Computed values

Sc3CuSiS7 in P63 by SCAN+rVV10 → theoretical electronic band gap 1.90 eV
Al2GaTe3 in C2/m by HSE06+D3 → theoretical electronic band gap 2.10 eV